HSE predicts that BaYCuTe3 (space group Cmcm) has a calculated direct gap Eg^dir of 1.52 eV and a calculated Eg^SOC of 0.91 eV. HSE gives Ba3SrN2F2 (space group R3m) a calculated direct gap Eg^dir of 2.06 eV. HSE gives LiSr4B3N6 (space group Im-3m) a calculated direct gap Eg^dir of 4.16 eV. r2SCANh predicts that NaCu2TaSe4 (space group Ama2) has a calculated direct gap Eg^dir of 2.42 eV and a density of 5.11 g/cm^3. HSE gives BeGeP2 (space group I-42d) a calculated direct gap Eg^dir of 1.92 eV and a calculated Eg^SOC of 1.58 eV. HSE predicts that double perovskite LiLa2RuO6 has a calculated direct gap Eg^dir of 2.53 eV. HSE gives Au4Sb2O5 (space group Pnna) a calculated direct gap Eg^dir of 2.43 eV. HSE gives rhombohedral LiNbO3 (space group R3c) a calculated direct gap Eg^dir of 5.10 eV. Experimentally, it has a smallest direct gap of 3.9 eV (single crystal, 298 K, direct transition). HSE gives Cs2ZrSe3 (space group Cmcm) a calculated direct gap Eg^dir of 2.14 eV. r2SCAN+U gives ordered Hf0.25Ti0.75O2 (space group P2/c) a calculated direct gap Eg^dir of 3.43 eV. HSE gives SrPb2SnTe4 (space group P4/mmm) a calculated direct gap Eg^dir of 1.23 eV. HSE predicts that Cu2BeI4 (space group I-42m) has a calculated direct gap Eg^dir of 3.78 eV and a calculated Eg^SOC of 3.53 eV. HSE gives TiNb3O6 (space group R-3) a calculated direct gap Eg^dir of 1.54 eV. HSE predicts that CoAlF5 (space group Immm) has a calculated direct gap Eg^dir of 5.19 eV, a density of 3.68 g/cm^3 and a signed distance to the hull of all other phases (positive above) of 35 meV atom⁻¹. r2SCANh gives CsLiCd3S4 (space group Cm) (NM calculation) a calculated direct gap Eg^dir of 2.76 eV and a density of 4.35 g/cm^3. HSE gives CaRuO4 (space group P-1) a calculated direct gap Eg^dir of 2.34 eV, a density of 4.37 g/cm^3 and a signed distance to the hull of all other phases (positive above) of 50 meV atom⁻¹. r2SCAN+U gives Pb2Ti3O8 (space group C2/m) a calculated direct gap Eg^dir of 2.33 eV. HSE predicts that glaserite K3Na(SO4)2 has a calculated direct gap Eg^dir of 7.57 eV. HSE predicts that AgCuCdSiSe4 (space group I-4) has a calculated direct gap Eg^dir of 1.38 eV and a calculated Eg^SOC of 1.31 eV. HSE gives SrCaAl4O8 (space group P21) a calculated direct gap Eg^dir of 6.06 eV. HSE gives KNbS2 (space group P63/mmc) a calculated direct gap Eg^dir of 1.65 eV and a calculated Eg^SOC of 1.36 eV. HSE gives ZrSnO4 (space group Cmmm) a calculated direct gap Eg^dir of 3.89 eV. HSE predicts that K2CuAs (space group Cmcm) has a calculated direct gap Eg^dir of 2.02 eV and a calculated Eg^SOC of 1.87 eV. HSE gives half-Heusler ScNiSb a calculated direct gap Eg^dir of 1.55 eV.